Computed values

PBE+U predicts that Eu3Ni2Si (No. 227) has a magnetization M of 3.7 Bohr magnetons per atom. PET-OMAD-S (machine-learned potential) gives defect chalcopyrite zinc thiogallate a volume of 20 Å3/atom. GGA-PBEsol gives Ga4PAsSb2 (No. 156) a bulk modulus of 61 GPa. GGA-PBE predicts that cadmium sulfide (CdS) (No. 216) (constrained to the CdSe lattice) has a bulk modulus of 27 GPa. Measurements on unstrained CdS (wurtzite, P63mc) find a bulk modulus of 62 GPa (298 K). GGA-PBE gives barium yttrium tantalate (Ba2YTaO6) (No. 123) an electron effective mass of 0.61 m_0. GGA-PBEsol predicts that Cs2NaLaCl6 (P4/mmm) (at 4 GPa) (remark: doubtful) has a reciprocal of the direction-averaged inverse hole effective mass of 3.626 m_0. GGA-PBEsol gives Na3Cu5O4 (Cm) (on the lattice of In3Cu5O4) a nearest-neighbor distance averaged over all atoms of 1.980 Å and an average distance from the Na site to its first coordination shell of 2.393 Å. SevenNet-0 (machine-learned potential) gives ferroelectric lithium tantalate a bulk modulus of 114 GPa. Experiment gives it a bulk modulus of 124.6 GPa (single crystal, 298 K, constant E, Reuss value from measured single-crystal elastic constants). DFT-LDA predicts that Cs3AgO (No. 194) (-1% (10-10) biaxial strain) has a theoretical bandgap of 1.2 eV. PW91 predicts that BAl3C3 (No. 194) has a DOS near EF (about ±0.4 eV) of 0.057 states/eV per atom. r2SCAN meta-GGA predicts that γ-CuTi-type ZrAg (remark: without LO-TO splitting) has a highest phonon wavenumber at q = 0 (without LO–TO splitting) of 212 cm-1. GGA-PBE predicts that Lu2Ni12As7 (No. 174) has a magnetization M of 0.0 Bohr magnetons per atom. rSCAN gives Na2Be3S4 (No. 187) (+2.4% (0001) biaxial strain) an electron effective mass of 0.56 m_0. PET-MAD-S 1.6 (machine-learned potential) gives In4PAs2Sb (No. 156) a volume of 29 Å3/atom. DFT-LDA gives Sr2ZrTiO6 (No. 38) (starting from the monoclinic Cm structure) (remark: doubtful: it includes the strain energy of another functional's geometry) a formation energy from the elements of -3.6 eV atom⁻¹. SCAN predicts that In2GaAlO6 (No. 187) (uniaxial strain ε = +0.8% along [0001]) (remark: doubtful) has a reciprocal of the direction-averaged inverse hole effective mass of 2.071 m_0.